First-principles data

NaBaP [P-62m, hexagonal], (10-10) facet, 13.6 Å thick film; PW91; electron affinity 0.9 eV
LiGaO$_2$ [P4/mmm, tetragonal], (110) facet, 4.2 Å thick film; RPBE+D3; electron affinity 4.4 eV